First-principles data

We ran scalar-relativistic CCSD(T) on the isolated neutral Be–Ba diatomic system (lowest electronic state found, head-on collision, by centre-of-mass energy) (remark: not checked against measurements; less sure, as one determinant describes the pair poorly) and found that its distance of closest approach (at 3 eV) is 1.995 Å and its distance of closest approach (at 10 eV) is 1.521 Å.